{"formula": "Bi2SSeTe", "sg": "R3m, rhombohedral", "case": "2D sheet, 2-layer-thick film", "xc": "HSE06@PBE", "remark": "doubtful", "electron affinity χ [eV]": 4.43}
{"formula": "GaAlAsSb(11-20) surface", "sg": "P3m1, trigonal", "case": "8.4 Å thin film", "xc": "HSEsol", "electron affinity χ [eV]": 3.88}
{"formula": "GeSb2SeTe3", "sg": "R3m, rhombohedral", "case": "2D sheet, layer number N = 1", "xc": "HSE", "remark": "doubtful", "electron affinity χ [eV]": 4.08}
{"formula": "lonsdaleite-type Sn(10-10) surface", "case": "8.0-Å-thick slab passivated with hydrogen", "xc": "PBE+D3(BJ)", "electron affinity χ [eV]": 3.94}
{"formula": "Hf2Se3S", "case": "2D sheet", "xc": "r2SCAN+rVV10", "electron affinity χ [eV]": 5.05}
{"formula": "SrCa4S5(11-20) surface", "sg": "R-3m, rhombohedral", "case": "6.1 Å thin film", "xc": "r²SCAN", "electron affinity χ [eV]": 2.25}
{"formula": "BiSbTe4(010) surface", "sg": "C2/m, monoclinic", "case": "4.6 Å thin film", "xc": "r²SCAN", "electron affinity χ [eV]": 3.55}
{"formula": "GeS2", "case": "neutral Ge vacancy in a sheet, 36-atom cell", "xc": "HSE", "electron affinity χ [eV]": 4.91}
{"formula": "yellow TlI", "case": "2D sheet, 2-layer-thick film", "measured": "TlI (Cmcm): electron affinity = 3 eV (p-type)", "xc": "rev-vdW-DF2", "electron affinity χ [eV]": 2.99}
{"formula": "Tl2O", "sg": "R-3m, rhombohedral", "case": "2D sheet, 2-layer-thick film", "xc": "rev-vdW-DF2", "electron affinity χ [eV]": 4.01}
{"formula": "Mg2Zn3Te5(010) surface", "sg": "R3m, rhombohedral", "case": "4.4 Å thin film", "xc": "PBE+D3", "electron affinity χ [eV]": 2.81}
{"formula": "Hg2MgS2Se(100) surface", "sg": "I-4m2, tetragonal", "case": "6.3 Å thin film", "xc": "GGA-PBEsol", "electron affinity χ [eV]": 4.36}
{"formula": "HfWN2O2(010) surface", "sg": "Pc, monoclinic", "case": "15.1 Å thin film", "xc": "GGA-PBEsol", "electron affinity χ [eV]": 4.99}
{"formula": "chalcopyrite AgGaS2(110) surface", "case": "8.2 Å thin film", "xc": "PBE0@PBE", "electron affinity χ [eV]": 3.72}
{"formula": "BiSbSe3", "sg": "R3m, rhombohedral", "case": "2D sheet, 2-layer-thick film", "xc": "PBE+D3(BJ)", "remark": "doubtful", "electron affinity χ [eV]": 4.98}
{"formula": "Sc2GaN3(001) surface", "sg": "I4/mmm, tetragonal", "case": "19.7 Å thin film", "xc": "GGA-PBEsol", "electron affinity χ [eV]": 3.33}